Computed values

HSE06 gives the complex formed by a substitutional iron impurity at the gallium site and a substitutional arsenic impurity at the nitrogen site in hexagonal GaN (charge -1, spin 2, about C1 symmetry, nucleus: Fe with 3 N at 1.98 to 2.08 Å and 1 As at 2.31 Å, part of the defect and with the most spin) (remark: transition-metal guests' couplings missed their lab check; the orbital term is left out, and may be large) a principal ⁵⁷Fe hyperfine value (smallest in size) of -0.47 MHz, a principal ⁵⁷Fe hyperfine value (middle in size) of -16.3 MHz, a principal ⁵⁷Fe hyperfine value (largest in size) of -18.1 MHz and a core-polarization part of the isotropic ⁵⁷Fe hyperfine coupling of -28.4 MHz.